DFT results

Within DFT (PBEsol), In8GeSiO16 [P-1] (at 2 GPa) (remark: doubtful) is found to have a harmonic average of the effective mass of holes over crystal directions of 4.961 m_0.